DFT results

hexagonal monocalcium aluminate (P63); r2SCAN; shear modulus μ 46 GPa; E 117 GPa
orthorhombic La2GaGe2 (Immm); r2SCAN+rVV10; surface energy weighted by Wulff facet area fractions 0.96 J/m^2; area fraction of the dominant facet family in the Wulff shape 29 %; ECS flatness 1.205; elongation of the crystal's equilibrium form 1.15; Wadell sphericity of the Wulff polyhedron 0.94; energy of formation of a 5 nm nanocrystal -0.611 eV atom⁻¹
orthorhombic Ba4Mn3O10 (Cmce); r2SCAN; elongation of the crystal's equilibrium form 1.01; ECS flatness 1.2; area fraction of the dominant facet family in the Wulff shape 42 %; surface energy weighted by Wulff facet area fractions 0.86 J/m^2; energy of formation of a 5 nm nanocrystal -2.568 eV atom⁻¹; Wadell sphericity of the Wulff polyhedron 0.89
monoclinic CoAl6 (C2/c); r2SCAN; density 3.56 g/cm3; E_compound − E_competing phases 54 meV/atom; cohesive energy 3.92 eV atom⁻¹; total DOS at the Fermi energy 0.35 per eV per atom
cubic La3MgN(210) (Pm-3m); r2SCAN; specific surface energy 0.89 J/m^2
rhombohedral Ga6Ge5 (R-3c); r2SCAN; total magnetic moment per atom 0.00 μ_B/atom
hexagonal LuBeGe (P-6m2); r2SCAN+rVV10; ΔH_f -0.71 eV atom⁻¹
monoclinic V8N(001) (C2/m); r2SCAN; specific surface energy 2.84 J/m^2